Compound & Symmetry & Case & Theory & Result & measured \\
\hline
orthorhombic N & C222$_1$, No. 20 & - & M06-SX & onset of strong absorption (10 per μm) 11.07 eV; reflectance at 589 nm 2.213 %; refractive index at 589 nm 1.349; extinction coefficient at 589 nm 0.000; refractive index at 193 nm 1.411; extinction coefficient at 193 nm 0.000 & N2 (solid): refractive index = 1.22 (at 488 nm, 60 K) \\
CuPTe3 & P42/mnm & -2.25% biaxial strain in the (001) plane, other dimensions held & HSE06 & density of states within about 0.4 eV of the Fermi level 0.299 states/eV per atom & - \\